Crystal, Case, Method, Remark, "Binding energy (bound if positive) w.r.t. the free OH radical, p-type limit with EF at the VBM of GaAs [eV]", "E_bind (gas-phase OH radical reference, >0 = bound), EF at midgap of GaAs [eV]", "Energy released on binding a free OH radical, EF at the CBM of GaAs [eV]"
As dangling bond (backed by two Ga and one As) with added OH near the interface of Al2O3 on As-terminated GaAs(001), "in GaAs, 1.2 Å from the lower As-terminated GaAs(001)/Al2O3 interface (no. 2)", r²SCAN, "one site in one model; the site was built around H, so may be tight; a lower structure may be missing; the passivant doesn't stay bonded at the defect; the defect moves or rebonds away from this site; its depth differs with its charge; not checked against measurements", 3.65, 4.08, 4.51